{"compound": "MgBePbSiAs4", "space_group": "C2", "method": "PET-MAD-S 1.6+D3(BJ) (machine-learned potential)", "bulk elastic modulus [GPa]": 61}
{"compound": "Ta2Nb3Hg", "space_group": "Cmmm", "method": "DFT-PBEsol", "bulk elastic modulus [GPa]": 186}